Calculated properties

With DFT (r2SCAN), we obtain for cubic Li4AgCu3F12 (lithium silver copper fluoride) in Im-3 a theoretical bandgap energy of 0.00 eV.